DFT results

Within r2SCAN on r2SCAN+rVV10 geometries, a t-HfO$_{2}$ (101) slab in vacuum (P42/nmc, 6 cation layers) (indexed on a 3.6 × 3.6 × 5.2 Å cell, bare, doped with 1 La for Hf and 1 interstitial H per 45 Å² cell, dopants in the second cation layer) (remark: the same calculation in r2SCAN+rVV10 missed its lab check; the doped film is only metastable; the doped film is only metastable with the dopants in the middle) is found to have a segregation energy from the film's middle (negative if favorable) of -0.873 eV per La.